Calculated properties

transition-state theory on PBEsol predicts that an isolated Ru adatom on Ru(0001) with in-surface Sb at a concentration of 1/4 ML (remark: not checked against measurements; functionals disagree on its spin; the added element's arrangement is assumed; the prefactor is assumed, and may be tenfold off) has a rate per path of exchange with a surface atom (25 °C) of 0.0066 s⁻¹, a rate per path of exchange with a surface atom (100 °C) of 5.6 s⁻¹, a rate per path of exchange with a surface atom (250 °C) of 12000 s⁻¹ and a rate per path of exchange with a surface atom (400 °C) of 870000 s⁻¹.
harmonic transition-state theory on RPBE//rev-vdW-DF2 predicts that the reaction PF3* → PF2* + F* on Ru/Si-terminated CsCl-type RuSi(110) has a log10 of the forward rate constant in s⁻¹ (200 °C) of -0.2, a log10 of the forward rate constant in s⁻¹ (300 °C) of 2.1, a log10 of the forward rate constant in s⁻¹ (400 °C) of 3.7, a log10 of the backward rate constant in s⁻¹ (300 °C, per site at unit coverages) of 2.2 and a log10 of the reaction probability per collision from the gas (300 °C) of -6.7.
r2SCAN predicts that an O atom (neighbours Ga at 1.82 Å (which has 4 O), Zn at 1.96 Å (4 O), In at 2.05 Å (5 O)) in low-density amorphous structure of InGaZnO4 at 5.53 grams per cubic centimetre (sample 2, generated by quenching, no defect introduced) (remark: not checked against measurements; a learned potential made the glass) has an initial-state O 1s binding-energy shift (relative to its element's mean in the defect-free film) of 0.17 eV.
LDA gives CaZrO3 with the perovskite structure ((110) thin film at a biaxial misfit strain of -2%, Pnma symmetry, a ≤ b in pseudocubic notation, single-domain state at 0 K, mechanically clamped) (remark: not checked against measurements) a permittivity between fields of ±1 MV/cm (normal to the film) of 27.8, a polarization induced by 1 MV/cm (normal to the film) of 2.37 μC/cm² and an energy density stored at 1 MV/cm (normal to the film) of 1.18 J/cm³.
r2SCAN predicts that an O atom (bonded to 1 In, 1 Ga and 1 Zn; 3.31 Å from the defect) at an O vacancy (charge +2; the missing O was bonded to 1 In and 3 Zn; nearest metals In at 2.0 Å, Zn at 2.4 Å, Zn at 2.4 Å, Zn at 2.5 Å and Zn at 3.1 Å) in amorphous oxide with a metal composition of In:Ga:Zn = 1:1:4 (remark: such values missed their lab check; a learned potential made the glass) has a quadrupole coupling C_Q of ¹⁷O of 4.84 MHz and a field-gradient asymmetry η of 0.14.
scalar-relativistic Hartree-Fock gives an isolated pair of neutral Rh and In atoms (lowest electronic state found, head-on collision, by centre-of-mass energy) (remark: not checked against measurements) a distance of closest approach (at 3 eV) of 2.025 Å, a distance of closest approach (at 10 eV) of 1.769 Å, a distance of closest approach (at 30 eV) of 1.511 Å, a distance of closest approach (at 100 eV) of 1.217 Å, a distance of closest approach (at 300 eV) of 0.953 Å and a distance of closest approach (at 1000 eV) of 0.706 Å.
ωB97M-V//ωB97X-D3(BJ) predicts that the gas-phase dissociation Al(OEt)⁺ → Al⁺ + OEt (remark: not checked against measurements; a structure keeps a stray imaginary mode) has a dissociation energy at 0 K of 1.95 eV.
HSE06 ΔSCF on r²SCAN+rVV10 geometries gives a Zr atom (bonded to 4 N, and to O of the surface) of intact adsorbed Zr(NEtMe)4 on bare MgO (100) substrate (surface concentration Γ = 0.71 nm⁻²) (remark: its lab check passed, but had no case like this; its calibration, in a metal, may not carry over; less sure for a transition metal in a compound) a core-level Zr 3d5/2 binding energy (from the vacuum level of the adsorbate-free surface, calibrated to one measured line) of 185.17 eV.
HSE06 predicts that the point defect Os_Al in α-Al2O3 (space group R-3c) (spin magnetic moments of 1 and 0 μB in charge states 0 and -1, respectively) (remark: such values missed their lab check) has a relaxation energy (charge 0, from the geometry of charge -1) of 1.14 eV, a Huang Rhys factor (charge 0, from the geometry of charge -1) of 15, an effective phonon energy (charge 0, along the 0/-1 configuration coordinate) of 64 meV, a relaxation energy (charge -1, from the geometry of charge 0) of 1.10 eV, a Huang Rhys factor (charge -1, from the geometry of charge 0) of 15 and an effective phonon energy (charge -1, along the 0/-1 configuration coordinate) of 62 meV.
HSE06 gives a defect of charge +2 consisting of holes self-trapped as a peroxide in an amorphous oxide of indium, gallium and zinc in the atomic ratio 4:2:3 (mean of sites at the valence band edge, Fermi level at the conduction band edge, with respect to the perfect film) (remark: a learned potential made the glass; not checked against measurements, and a related check on crystals missed) a formation energy (charge +2) of 2.88 eV.
r2SCAN gives interstitial hydrogen in amorphous indium gallium zinc oxide (In:Ga:Zn = 1:3:2) (q = -1, H–Zn = 1.58 Å, nearest O at 2.56 Å from H) (remark: a learned potential made the glass; this method's wavenumbers just missed their lab check) a highest harmonic wavenumber of H of 1686 cm-1 and a Bader charge of H of -0.45 e.
PBEsol gives TiO2 in the rutile structure with Zn on 1 of the Ti sites and 1 O site left vacant in 16 formula units (most stable configuration found, cell and ions fully relaxed, Cm symmetry) (remark: not checked against measurements) a calculated band gap of 2.04 eV.